Simulation summary

[DFT (r2SCAN)] B4 Ir3 Na2 Pd1 in #5: density = 8.95 g/cm³, energy above competing phases = -15 meV/atom, cohesive energy = 5.61 eV/atom, states at Fermi level = 0.18 per eV per atom
[DFT (r2SCAN)] Rh3 Te6 Ti1 in #163, spin polarisation off: density = 7.93 g/cm³, cohesive energy = 4.01 eV/atom, states at Fermi level = 0.703 per eV per atom
[DFT (r2SCAN)] Cd2 La1 in #191: density = 7.48 g/cm³, energy above competing phases = -53 meV/atom, cohesive energy = 2.44 eV/atom, states at Fermi level = 0.77 per eV per atom
[DFT (r2SCAN)] NaYF4 in I41/amd: density = 4.00 g/cm³, energy above competing phases = 18 meV/atom, cohesive energy = 5.43 eV/atom; vs experiment: NaYF4 (β, fluorite structure, Fm-3m): density 3.87 g/cm³ (298 K)
[r²SCAN+rVV10] Ga1 Se1 Si1 in #166: density = 4.25 g/cm³, energy above competing phases = 4 meV/atom, cohesive energy = 3.96 eV/atom
[DFT (r2SCAN)] O4 Pt1 Rh2 in #59: density = 9.51 g/cm³, energy above competing phases = 118 meV/atom, cohesive energy = 4.69 eV/atom, states at Fermi level = 0.44 per eV per atom
[DFT (PBE)] Ag1 Cr1 P2 Se6 in #43: density = 4.85 g/cm³, energy above competing phases = 57 meV/atom, cohesive energy = 3.13 eV/atom
[DFT (r2SCAN)] δ-Ni5Ga3: density = 9.08 g/cm³, energy above competing phases = -3 meV/atom, cohesive energy = 4.33 eV/atom, states at Fermi level = 0.48 per eV per atom